r2SCAN+rVV10 gives GdBiO2Br2 in P4mm an exfoliation energy (E_exf) of 21.3 meV Å⁻², an E_exfoliation of 54 meV/atom, an electrostatic potential step across the monolayer of 0.83 eV and a layer thickness d (between outermost atomic centres) of 5.65 angstrom.
r2SCAN+U+rVV10 predicts that Co2 Ni1 O6 in Cmce, #64 has an exfoliation energy (E_exf) of 21.2 meV Å⁻², an E_exfoliation of 48 meV/atom, an interlayer binding energy for an energetically more favourable stacking of 22.7 meV Å⁻² and an IE (monolayer) of 8.75 eV.
r2SCAN+rVV10 gives Bi1 I1 Po1 in P3m1, #156 an exfoliation energy (E_exf) of 18.4 meV Å⁻², an E_exfoliation of 104 meV/atom, an electrostatic potential step across the monolayer of 0.84 eV and a layer thickness d (between outermost atomic centres) of 3.84 angstrom.
r2SCAN+rVV10 predicts that I3 Ru1 in R-3, #148 has an exfoliation energy (E_exf) of 16.0 meV Å⁻², an E_exfoliation of 82 meV/atom, a N(E_F) of the monolayer of 0.35 per eV per atom and a monolayer WF of 5.36 eV.